[DFT-r2SCAN] Fe1 Ir4 (space group No. 87), (121) slab: workfunction = 5.31 eV
[DFT-r2SCAN] Cu2 Hf3 Ir3 Sb3 Sc2 Sn2 (space group No. 160), (11-20) slab: surface energy = 1.72 J m⁻²
[DFT-r2SCAN] Co3 Ni2 Pt1 (space group No. 12): ρ = 11.72 g/cm^3, DOS at the Fermi level = 0.643 per eV per atom
[DFT-HSE06] Ge1 Mg2 O6 Ti1 (space group No. 146): calculated smallest direct gap = 5.14 eV, ρ = 4.43 g/cm^3, E_hull (compound itself excluded from the hull) = 36 meV per atom
[RPBE] Co3SbTe3Se2 (space group P21), (100) surface, slab: large: chlorine adsorption energy calculated with the RPBE functional = -0.17 eV
[DFT-r2SCAN] Al8 F48 In1 K8 Na7 Rb8 (space group No. 225): ρ = 3.54 g/cm^3, E_hull (compound itself excluded from the hull) = 15 meV per atom, cohesive energy (E_coh) = 4.59 eV/atom
[r2SCAN+rVV10] Cl1 Li1 Mg7 Te7 (space group No. 81): mean atomic volume = 32.4 Å³ per atom
[DFT-r2SCAN] Al1 Fe1 Ir3 Li1 (space group No. 174), neutral Fe vacancy, Fe-rich limit: formation energy E_f = 1.10 eV